Within r²SCAN+rVV10 with PBEsol's Born charges and ε∞, a coherent periodic TiO₂/SnO₂ multilayer in the anatase structure with (100)-oriented layers (3 and 1 cation planes in turn, stress-free, space group Pmma, the ideal anatase cell's axes, single domain at 0 K and fixed strain) (remark: this method missed its lab check) is found to have a secant permittivity along the layer normal between ±1 MV/cm of 53.9, a field-induced out-of-plane polarization at 1 MV/cm of 4.68 μC/cm2 and an energy-storage density W at E = 1 MV/cm (E ⊥ layers) of 2.31 J/cm³. Within r²SCAN+rVV10 with PBEsol's Born charges and ε∞, rutile TiO₂ with 2 In_Ti and 2 H_i per 8-f.u. cell (lowest arrangement found, stress-free, space group Pm, the ideal rutile cell's axes a ≤ b, single domain at 0 K and fixed strain) (remark: this method missed its lab check; another form of the cell is lower in this method; the cell is polar, so this may be a frozen ferroelectric's response; undoped rutile TiO2 comes out much too soft) is found to have an εr along b between E = −1 and +1 MV/cm of 74.7, an induced polarization ΔPb at 1 MV/cm (E ∥ b, polarity with the weaker response) of 5.57 μC/cm2, a stored energy density at 1 MV/cm along the b axis for the stiffer field polarity of 2.66 J/cm³, an induced polarization ΔP at E = 1 MV/cm in the more polarizable sense of b of 7.49 μC/cm2 and an energy storage density at 1 MV/cm along b, in the softer direction of 3.89 J/cm³. a CaTiO₃-based perovskite alloy with 1 Zn on the Ti sublattice and 2 La on the Ca sublattice per 8 formula units (lowest arrangement found, stress-free, space group P1, pseudocubic axes a ≤ b ≤ c, single domain at 0 K and fixed strain) was studied in r²SCAN+rVV10 with PBEsol's Born charges and ε∞ (remark: this method missed its lab check; the perovskite cell's tilts and polarity may come from its cation order; the cell is polar, so this may be a frozen ferroelectric's response; r2SCAN+rVV10 overestimates undoped CaTiO3's permittivity), where its effective dielectric constant along the a axis over a ±1 MV/cm field range equals 127, its ΔPa at E = 1 MV/cm (stiffer polarity) equals 11.17 μC/cm2, its ESD at 1 MV/cm along a (stiffer bias polarity) equals 4.88 J/cm³, its induced dipole moment per unit volume along a at 1 MV/cm (softer bias polarity) equals 11.22 μC/cm2 and its energy storage density at 1 MV/cm along the a axis, in the softer sense equals 4.72 J/cm³. a BaTiO₃-based perovskite alloy with 4 Sr on the Ba sublattice and 4 Hf on the Ti sublattice per 8 formula units (one quasi-random cell, stress-free, space group P1, pseudocubic axes a ≤ b ≤ c, single domain at 0 K and fixed strain) was studied in LDA (remark: the same calculation in r2SCAN+rVV10 missed its lab check; the cell is polar, so this may be a frozen ferroelectric's response), where its εr along b between E = −1 and +1 MV/cm equals 60.7, its induced polarization ΔPb at 1 MV/cm (E ∥ b, polarity with the weaker response) equals 5.10 μC/cm2, its stored energy density at 1 MV/cm along the b axis for the stiffer field polarity equals 2.50 J/cm³, its induced polarization ΔP at E = 1 MV/cm in the more polarizable sense of b equals 5.48 μC/cm2 and its energy storage density at 1 MV/cm along b, in the softer direction equals 2.73 J/cm³. Within LDA, a (111) superlattice composed of the perovskites CaTiO₃ and CaZrO₃ (2 and 2 cation planes in turn, stress-free, space group Pc, pseudocubic axes a ≤ b ≤ c, single domain at 0 K and fixed strain) (remark: the same calculation in r2SCAN+rVV10 missed its lab check; r2SCAN+rVV10 overestimates undoped CaTiO3's permittivity) is found to have a secant permittivity along the layer normal between ±1 MV/cm of 59.1, a polarization induced by 1 MV/cm normal to the layers, in the stiffer sense of 5.05 μC/cm2, a Wst at 1 MV/cm out of plane, in the stiffer sense of 2.49 J/cm³, an out-of-plane induced polarization at a field of 1 MV/cm, softer sense of 5.24 μC/cm2 and a stored electrical energy per unit volume at 1 MV/cm normal to the layers, in the softer sense of 2.63 J/cm³. a BaZrO₃-based perovskite alloy with 1 Sc on the Zr sublattice and 1 F on the O sublattice per 8 formula units (lowest arrangement found, stress-free, space group Pm, pseudocubic axes a ≤ b ≤ c, single domain at 0 K and fixed strain) was studied in PBEsol (remark: not checked against measurements; the cell is polar, so this may be a frozen ferroelectric's response; its symmetry isn't settled), where its εr along b between E = −1 and +1 MV/cm equals 52.4, its induced polarization ΔPb at 1 MV/cm (E ∥ b, polarity with the weaker response) equals 4.54 μC/cm2, its stored energy density at 1 MV/cm along the b axis for the stiffer field polarity equals 2.25 J/cm³, its induced polarization ΔP at E = 1 MV/cm in the more polarizable sense of b equals 4.57 μC/cm2 and its energy storage density at 1 MV/cm along b, in the softer direction equals 2.25 J/cm³. perovskite-phase CaTiO₃ with 1 indium substituted for titanium and 1 hydrogen interstitial for every 8 formula units (lowest arrangement found, stress-free, space group P1, pseudocubic axes a ≤ b ≤ c, single domain at 0 K and fixed strain) was studied in PBEsol (remark: the same calculation in r2SCAN+rVV10 missed its lab check; the cell is polar, so this may be a frozen ferroelectric's response; r2SCAN+rVV10 overestimates undoped CaTiO3's permittivity), where its εr along b between E = −1 and +1 MV/cm equals 125, its induced polarization ΔPb at 1 MV/cm (E ∥ b, polarity with the weaker response) equals 7.51 μC/cm2, its stored energy density at 1 MV/cm along the b axis for the stiffer field polarity equals 3.13 J/cm³, its induced polarization ΔP at E = 1 MV/cm in the more polarizable sense of b equals 14.44 μC/cm2 and its energy storage density at 1 MV/cm along b, in the softer direction equals 4.62 J/cm³. a (110) superlattice composed of the perovskites BaTiO₃ and BaSnO₃ (3 and 1 cation planes in turn, stress-free, space group Pmm2, pseudocubic axes a ≤ b, single domain at 0 K and fixed strain) was studied in LDA (remark: the same calculation in r2SCAN+rVV10 missed its lab check; the cell is polar, so this may be a frozen ferroelectric's response), where its secant permittivity along the layer normal between ±1 MV/cm equals 60.5, its field-induced out-of-plane polarization at 1 MV/cm equals 5.26 μC/cm2 and its energy-storage density W at E = 1 MV/cm (E ⊥ layers) equals 2.60 J/cm³. rutile TiO2 with 3 B for Ti and 1 interstitial B in 12 formula units (lowest arrangement found, stress-free, space group P1, the ideal rutile cell's axes a ≤ b, single domain at 0 K and fixed strain) was studied in PBEsol (remark: the same calculation in r2SCAN+rVV10 missed its lab check; the rutile cell is partly reconstructed; the rutile cell can't hold a distortion that may lower it; the cell is polar, so this may be a frozen ferroelectric's response; undoped rutile TiO2 comes out much too soft), where its effective dielectric constant along the a axis over a ±1 MV/cm field range equals 55.8, its ΔPa at E = 1 MV/cm (stiffer polarity) equals 4.45 μC/cm2, its ESD at 1 MV/cm along a (stiffer bias polarity) equals 2.19 J/cm³, its induced dipole moment per unit volume along a at 1 MV/cm (softer bias polarity) equals 5.25 μC/cm2 and its energy storage density at 1 MV/cm along the a axis, in the softer sense equals 2.72 J/cm³. Within r²SCAN+rVV10 with PBEsol's Born charges and ε∞, a (111) superlattice of perovskite SrZrO3 and BaZrO3 (2 and 2 cation planes in turn, stress-free, space group P-1, pseudocubic axes a ≤ b ≤ c, single domain at 0 K and fixed strain) (remark: not checked against measurements) is found to have a secant permittivity along the layer normal between ±1 MV/cm of 62.0, a field-induced out-of-plane polarization at 1 MV/cm of 5.40 μC/cm2 and an energy-storage density W at E = 1 MV/cm (E ⊥ layers) of 2.74 J/cm³. perovskite-phase CaTiO₃ with C occupying 1 of the Ti sites in 8 formula units (stress-free, space group P1, pseudocubic axes a ≤ b ≤ c, single domain at 0 K and fixed strain) was studied in PBEsol (remark: the same calculation in r2SCAN+rVV10 missed its lab check; seems to include a switch that may be irreversible; the cell is polar, so this may be a frozen ferroelectric's response; r2SCAN+rVV10 overestimates undoped CaTiO3's permittivity), where its εr along c between E = −1 and +1 MV/cm equals 111, its ΔPc at 1 MV/cm (E ∥ c, stiffer sense) equals 6.81 μC/cm2, its Wst at 1 MV/cm (along c, stiffer sense) equals 3.08 J/cm³, its field-induced polarisation along c at 1 MV/cm, softer sense equals 12.71 μC/cm2 and its ESD at 1 MV/cm (along c, softer polarity) equals 5.01 J/cm³. a (111) superlattice of perovskite CaTiO3 and CaHfO3 (1 and 1 cation planes in turn, stress-free, space group P21/c, pseudocubic axes a ≤ b ≤ c, single domain at 0 K and fixed strain) was studied in r²SCAN+rVV10 with PBEsol's Born charges and ε∞ (remark: this method missed its lab check; r2SCAN+rVV10 overestimates undoped CaTiO3's permittivity), where its secant permittivity along the layer normal between ±1 MV/cm equals 44.6, its field-induced out-of-plane polarization at 1 MV/cm equals 3.86 μC/cm2 and its energy-storage density W at E = 1 MV/cm (E ⊥ layers) equals 1.92 J/cm³. a SrZrO₃-based perovskite alloy with 1 Mg on the Zr sublattice and 2 La on the Sr sublattice per 8 formula units (lowest arrangement found, stress-free, space group P1, pseudocubic axes a ≤ b ≤ c, single domain at 0 K and fixed strain) was studied in PBEsol (remark: not checked against measurements; the cell is polar, so this may be a frozen ferroelectric's response), where its effective dielectric constant along the a axis over a ±1 MV/cm field range equals 34.9, its ΔPa at E = 1 MV/cm (stiffer polarity) equals 2.99 μC/cm2, its ESD at 1 MV/cm along a (stiffer bias polarity) equals 1.49 J/cm³, its induced dipole moment per unit volume along a at 1 MV/cm (softer bias polarity) equals 3.01 μC/cm2 and its energy storage density at 1 MV/cm along the a axis, in the softer sense equals 1.50 J/cm³. perovskite BaTiO3 with 4 Bi for Ba and 4 Sc for Ti in 8 formula units (one quasi-random cell, stress-free, space group Cc, pseudocubic axes a ≤ b ≤ c, single domain at 0 K and fixed strain) was studied in r²SCAN+rVV10 with PBEsol's Born charges and ε∞ (remark: this method missed its lab check; the cell is polar, so this may be a frozen ferroelectric's response), where its εr along b between E = −1 and +1 MV/cm equals 48.0, its induced polarization ΔPb at 1 MV/cm (E ∥ b, polarity with the weaker response) equals 3.99 μC/cm2, its stored energy density at 1 MV/cm along the b axis for the stiffer field polarity equals 1.97 J/cm³, its induced polarization ΔP at E = 1 MV/cm in the more polarizable sense of b equals 4.32 μC/cm2 and its energy storage density at 1 MV/cm along b, in the softer direction equals 2.20 J/cm³. Within r²SCAN+rVV10 with PBEsol's Born charges and ε∞, (Ta, Li) co-doped rutile TiO₂ with 3 Ta and 1 Li on Ti sites in 16 formula units (lowest arrangement found, stress-free, space group Cm, the ideal rutile cell's axes a ≤ b, single domain at 0 K and fixed strain) (remark: this method missed its lab check; the rutile cell can't hold a distortion that may lower it; functionals disagree on how polar it is; the cell is polar, so this may be a frozen ferroelectric's response; undoped rutile TiO2 comes out much too soft) is found to have an εr along b between E = −1 and +1 MV/cm of 147, an induced polarization ΔPb at 1 MV/cm (E ∥ b, polarity with the weaker response) of 12.73 μC/cm2, a stored energy density at 1 MV/cm along the b axis for the stiffer field polarity of 5.83 J/cm³, an induced polarization ΔP at E = 1 MV/cm in the more polarizable sense of b of 13.04 μC/cm2 and an energy storage density at 1 MV/cm along b, in the softer direction of 5.93 J/cm³. perovskite-phase BaTiO₃ with Zn occupying 1 of the Ba sites in 8 formula units (stress-free, space group P4mm, pseudocubic axes a ≤ b ≤ c, single domain at 0 K and fixed strain) was studied in LDA (remark: the same calculation in r2SCAN+rVV10 missed its lab check; the cell is polar, so this may be a frozen ferroelectric's response), where its εr along b between E = −1 and +1 MV/cm equals 113, its induced dipole moment per unit volume along b in a 1 MV/cm field equals 9.90 μC/cm2 and its Wst (1 MV/cm, E ∥ b) equals 4.36 J/cm³. the perovskite modification of PbTiO₃ ((111) film at 0% biaxial strain, space group Cm, pseudocubic axes a ≤ b ≤ c, single domain at 0 K and fixed strain) was studied in r²SCAN+rVV10 with PBEsol's Born charges and ε∞ (remark: this method missed its lab check; the cell is polar, so this may be a frozen ferroelectric's response), where its through-thickness large-signal dielectric constant κ for a ±1 MV/cm field swing equals 187, its out-of-plane ΔP at 1 MV/cm (stiffer polarity) equals 11.92 μC/cm2 and its capacitive energy density at 1 MV/cm (E ⊥ film plane, stiffer bias direction) equals 5.36 J/cm³. Within PBEsol, a (111) MgO/ZnO superlattice in the rock-salt structure (2 and 1 cation planes in turn, stress-free, space group P-3m1, pseudocubic axes a ≤ b ≤ c, single domain at 0 K and fixed strain) (remark: not checked against measurements; r2SCAN+rVV10 misses the rise in permittivity seen in real (Be,Mg)O films) is found to have a secant permittivity along the layer normal between ±1 MV/cm of 12.9, a field-induced out-of-plane polarization at 1 MV/cm of 1.05 μC/cm2 and an energy-storage density W at E = 1 MV/cm (E ⊥ layers) of 0.53 J/cm³. the layered Ruddlesden-Popper perovskite Ba₄Ti₃O₁₀ ((001) film at -2% biaxial strain, space group I4/mmm, the ideal Ruddlesden-Popper cell's axes a ≤ b, single domain at 0 K and fixed strain) was studied in LDA (remark: the same calculation in r2SCAN+rVV10 missed its lab check; functionals disagree on whether it's polar; the soft mode is very sensitive to the pseudopotentials), where its through-thickness large-signal dielectric constant κ for a ±1 MV/cm field swing equals 53.1, its out-of-plane ΔP at 1 MV/cm equals 4.61 μC/cm2 and its volumetric energy storage density (ESD) at 1 MV/cm applied across the film thickness equals 2.28 J/cm³. Sr₅Ti₄O₁₃ Ruddlesden–Popper phase, 2 Al_Ti + 1 V_O per 2 f.u. (lowest arrangement found, stress-free, space group C2, the ideal Ruddlesden-Popper cell's axes a ≤ b, single domain at 0 K and fixed strain) was studied in PBEsol (remark: the same calculation in r2SCAN+rVV10 missed its lab check; the cell is polar, so this may be a frozen ferroelectric's response), where its εr along b between E = −1 and +1 MV/cm equals 87.8, its induced dipole moment per unit volume along b in a 1 MV/cm field equals 7.69 μC/cm2 and its Wst (1 MV/cm, E ∥ b) equals 3.27 J/cm³. Ba-substituted rocksalt MgO (4 Ba_Mg per 16-f.u. cell) (one quasi-random cell, stress-free, space group P1, pseudocubic axes a ≤ b ≤ c, single domain at 0 K and fixed strain) was studied in LDA (remark: not checked against measurements; the rock-salt cell is probably only metastable; the rock-salt cell is partly reconstructed; r2SCAN+rVV10 misses the rise in permittivity seen in real (Be,Mg)O films), where its εr along c between E = −1 and +1 MV/cm equals 14.7, its ΔPc at 1 MV/cm (E ∥ c, stiffer sense) equals 1.18 μC/cm2, its Wst at 1 MV/cm (along c, stiffer sense) equals 0.58 J/cm³, its field-induced polarisation along c at 1 MV/cm, softer sense equals 1.25 μC/cm2 and its ESD at 1 MV/cm (along c, softer polarity) equals 0.63 J/cm³.